Computed values

According to r²SCAN, hexagonal GdScB4 in P6/mmm, #191 has a formation energy of -0.70 eV per atom.
At the r2SCAN+rVV10 level, trigonal SnMo2Se5 in P312, #149 shows a formation energy of -0.65 eV per atom.
According to r2SCAN+rVV10, trigonal Mn2GeTaSe6 in P312, #149 has a formation energy of -0.66 eV per atom.
According to r²SCAN, fluorite-type BaF2 has a formation energy of -4.18 eV per atom. Experiment gives it a formation enthalpy of -287.9 kcal/mol (298 K).